Computed values

Compound	System	Theory	Remark	Hf 4f7/2 CLS relative to the substrate component [eV]
OH-terminated m-HfO2(001) (7.6 bridging OH nm⁻²)	surface Hf atom (bonded to 6 O, and to N of the adsorbate; 1.0 Å below the adsorbate-free surface's top heavy atom) beside the adsorbed product of the step O-H* + Sn(NMe2)4 → O-Sn(NMe2)3* + HNMe2, coverage = 0.95/nm2	PBEsol ΔSCF on r2SCAN+rVV10 geometries	its lab check passed, but had no case like this; the product may have lower forms; less sure for a transition metal in a compound	-0.06